DFT results

Formula  System  Method  Remark  Result
P21/c Hf0.5Zr0.5O2 with 6.25% of the cations replaced by Ce  film constrained in plane to the (111) net of the polar phase, biaxially strained by +1%, own lowest-energy orientation, alloy modeled by one Hf15Zr15Ce2O64 SQS  r2SCAN+rVV10  -  ECN of Ce 6.6; mean bond length at Ce sites 2.245 Å; ECN of Hf 6.7; mean bond length at Hf sites 2.125 Å; ECN of Zr 6.7; mean bond length at Zr sites 2.137 Å
P21/c ZrO2 with 12.5% of the cations replaced by Ce  film constrained in plane to the (111) net of the polar phase, biaxially strained by +2%, own lowest-energy orientation, alloy modeled by one Zr28Ce4O64 SQS  r2SCAN+rVV10  -  ECN of Ce 6.6; mean bond length at Ce sites 2.258 Å; ECN of Zr 6.7; mean bond length at Zr sites 2.147 Å; ECN of O 3.3; mean bond length at O sites 2.154 Å
monoclinic (P21/c) ZrO2 with Ce on 6.25% of the cation sites  clamped to the polar phase's (001) plane at +1% biaxial strain, in its own lowest orientation, one quasi-random Zr30Ce2O64 cell  r2SCAN+rVV10  -  ECN of Ce 6.7; mean bond length at Ce sites 2.261 Å; ECN of Zr 6.8; mean bond length at Zr sites 2.153 Å; ECN of O 3.4; mean bond length at O sites 2.158 Å
tetragonal (P42/nmc) HfO2 with Ce on 12.5% of the cation sites, the dopants occupying adjacent cation planes in turn, normal to the c axis of the polar phase  unstrained Hf28Ce4O64 supercell  r2SCAN+rVV10  the tetragonal cell is distorted, and is tetragonal only on average  ECN of Ce 7.7; mean bond length at Ce sites 2.311 Å; ECN of Hf 6.7; mean bond length at Hf sites 2.137 Å; ECN of O 3.4; mean bond length at O sites 2.155 Å
t-phase (P42/nmc) Hf0.5Zr0.5O2 with Gd and Ce dopants on 12.5% and 6.25% of the cation sites and compensating vacancies on 3.12% of the O sublattice  cell and ions relaxed to zero stress, single Hf13Zr13Gd4Ce2O62 SQS cell  r2SCAN+rVV10  the tetragonal cell is distorted, and is tetragonal only on average; nearer to cubic than to tetragonal  ECN of Ce 7.1; mean bond length at Ce sites 2.298 Å; ECN of O 3.5; mean bond length at O sites 2.176 Å
HfO2 + 6.25 at.% Ce (cation basis), orthorhombic Pbca, antipolar  film constrained in plane to the (001) net of the polar phase, biaxially strained by 0%, own lowest-energy orientation, alloy modeled by one Hf30Ce2O64 SQS  r2SCAN+rVV10  -  ECN of Ce 6.8; mean bond length at Ce sites 2.259 Å; ECN of Hf 6.9; mean bond length at Hf sites 2.136 Å; ECN of O 3.4; mean bond length at O sites 2.139 Å
Hf0.5Zr0.5O2:Y,Ce (P21/c monoclinic), Y on 6.25% and Ce on 3.12% of cation sites, compensating vacancies on 1.56% of O sites  cell and ions relaxed to zero stress, single Zr15Hf14Y2CeO63 SQS cell  r2SCAN+rVV10  -  ECN of Ce 6.3; mean bond length at Ce sites 2.254 Å; ECN of O 3.4; mean bond length at O sites 2.141 Å
monoclinic (P21/c) Hf0.5Zr0.5O2 with Ce on 12.5% of the cation sites  stress-free, one quasi-random Hf14Zr14Ce4O64 cell  r2SCAN+rVV10  -  ECN of Ce 6.7; mean bond length at Ce sites 2.254 Å; ECN of Hf 6.7; mean bond length at Hf sites 2.133 Å; ECN of Zr 6.7; mean bond length at Zr sites 2.146 Å